First-principles data

r2SCAN predicts that AcGaO6SrTi (F-43m) has a net moment of 0.00 μB per atom. Boltzmann equation in r2SCAN+U gives BiNiO3 (P-1) (temperature: 300) a mean width of the phonons, as a share of their frequency, at 300 K by the Boltzmann equation in r2SCAN+U of 2.75 % and a share of the lattice thermal conductivity that is tunnelling between modes at 300 K by the Boltzmann equation in r2SCAN+U of 12.19 %. r2SCAN predicts that Na2O12Sb5 (R3) has a width of the clear window above the lowest plasmon of 1.16 eV, a width of the hyperbolic range of photon energy of 0.00 eV, a chroma C* of 8, a lightness L* of 39, a redness a* of 4 and a yellowness b* of -7. r2SCAN gives Ge3Ir4Sb6Te3 (R-3) an energy of formation of -0.39 eV per atom. r2SCAN predicts that AlB2-type NbB2 (P6/mmm) has a bulk modulus of 297 GPa. r2SCAN predicts that a (0001)-oriented surface of AlB4Mg2O (P-3m1) has a surface energy of 1.91 J/m². r2SCAN gives Ti7MnFe16Si8 (I4mm) an energy of formation of -0.42 eV per atom. r2SCAN predicts that Be2N3P (Cmc2_1) (temperature: 300) has a lattice thermal conductivity along c at 300 K by the Boltzmann equation in r2SCAN of 136.38 W/(m K). r2SCAN+U gives Na2NiO4Sn (P2/m) a bulk modulus of 116 GPa. r2SCAN predicts that Li3BaYMg2Sb4 (P3m1) (temperature: 300) has a lattice thermal conductivity along c at 300 K by the Boltzmann equation in r2SCAN of 2.02 W/(m K). r2SCAN predicts that Fe4MnZr (F-43m) has an energy of formation of -0.11 eV per atom. Experimentally, BaMoO4 (I41/a) has a formation enthalpy of -373.8 kcal/mol (298 K). r2SCAN+U gives BaMoO4 (barium molybdate) (P2_1/c) an energy of formation of -2.60 eV per atom. r2SCAN+rVV10 predicts that H3PtRa (C2/c) has a change of the mean refractive index with pressure of 32.67 10⁻³ per GPa, a largest acousto-optic figure of merit for longitudinal sound of 110.27 10⁻¹⁵ s³/kg and a largest Brillouin figure n⁷p²/ρv of 1385.5 10⁻⁹ m² s/kg. r2SCAN with the coupling to phonons predicts that O12Po4Rb3 (Im-3m) has a Sommerfeld coefficient γ in r2SCAN of 8.79 mJ/(mol K²). r2SCAN gives BaBe2As2 (P-3m1) a density of 4.89 g/cm³, an energy above competing phases of 112 meV/atom and a cohesive energy of 3.74 eV/atom. r2SCAN gives InNaTe4Zn2 (Pmn2_1) a net moment of 0.00 μB per atom. r2SCAN gives S3Sc5Si2 (C2/m) a shear modulus of 64 GPa and a Young's modulus of 155 GPa. r2SCAN predicts that Cl3NZr5 (P-3m1) has a density of 5.12 g/cm³, an energy above competing phases of 45 meV/atom, a cohesive energy of 5.55 eV/atom and a states at Fermi level of 0.54 per eV per atom. r2SCAN predicts that AsO7P2Rb (P-1) has a volume of 16.3 Å³ per atom. PBEsol predicts that La8Mg2P3S6 (R-3m) (wavelength: 555, thickness: 200) has a least plasma energy over polarisations of 1.40 eV, a ratio of the second-greatest to the greatest of the three principal plasma energies of 1, a width of the clear window above the lowest plasmon of 0.00 eV, a reflectance at 555 nm of 18 %, a plasmonic quality −ε1/ε2 at 555 nm of 0.00 and a lightness L* of 50. r2SCAN gives rock-salt HfC (Fm-3m) a root-mean-square Fermi velocity of 7.65 10⁵ m/s, a plasma frequency along a of 3.74 eV, a plasma frequency along b of 3.74 eV and a plasma frequency along c of 3.74 eV. r2SCAN+U predicts that Pb2MoO4 (P-421c) has a volume of 17.2 Å³ per atom. r2SCAN predicts that B4O12Sr2TiZr (R-3) has an energy of formation of -3.11 eV per atom. r2SCAN with the coupling to phonons predicts that Mg2Ti6Zn (I4/mmm) (spin-orbit: if heavy) has a Sommerfeld coefficient γ in r2SCAN, with any correction for spin-orbit coupling of 28.37 mJ/(mol K²). r2SCAN+D4, for the best-conducting or the mean polarisation predicts that F2N2Y3 (Cmcm) (remark: above a zero of ε1 at 1.29 eV that is too damped to count) has an energy of the lowest plasmon for the best-conducting or the mean polarisation of 11.61 eV. HSE06 gives InPSSi (Cmc2_1) a complexity factor of the electrons in HSE06 of 1.6, an electron mass in HSE06, in the lightest direction of 0.32 mₑ, an electron mass in HSE06, in the heaviest direction of 0.79 mₑ, a least vertical distance from the electrons' band to the next, near its edge, in HSE06 of 0.45 eV, an assured complexity factor of the electrons in HSE06 of 1.6 and an assured density-of-states mass of the electrons in HSE06 of 0.57 mₑ. Boltzmann equation in r2SCAN predicts that AsCs5GeSb2 (Pnma) (temperature: 300) has a mean lattice thermal conductivity at 300 K by the Boltzmann equation in r2SCAN of 0.27 W/(m K), a lattice thermal conductivity in its worst direction at 300 K by the Boltzmann equation in r2SCAN of 0.21 W/(m K), a ratio of the best direction's lattice thermal conductivity to the worst's at 300 K by the Boltzmann equation in r2SCAN of 1.65, a mean width of the phonons, as a share of their frequency, in r2SCAN at 300 K of 5.1 % and a share of the lattice thermal conductivity that is tunnelling between modes in r2SCAN at 300 K of 43 %. r2SCAN predicts that the (211) surface of Li3Pt4Al (Im-3m) has a surface energy of 1.77 J/m². r2SCAN+rVV10 predicts that S5SeZr3 (Pnma) has a shear modulus of 26 GPa and a Young's modulus of 65 GPa. Measurements on BeSiN2 (Pna21) find a density of 3.24 g/cm³ (298 K, X-ray). r2SCAN+rVV10 gives wurtzite-derived beryllium silicon nitride a density of 3.25 g/cm³, an energy above competing phases of -150 meV/atom and a cohesive energy of 6.03 eV/atom. r2SCAN predicts that KBa5Bi6O18 (P3) has a net moment of 0.00 μB per atom. r2SCAN predicts that Ge2La3N11Si2Ti2 (Pba2) has an energy of formation of -1.30 eV per atom.